Sr5Rh8Ge5 [Amm2] (no spin) was studied in r²SCAN, where its calculated band gap equals 0.00 eV.

Within r²SCAN, the Gd-Ag-Sn compound GdAgSn₂ [P4/mmm, tetragonal] is found to have a calculated band gap of 0.00 eV.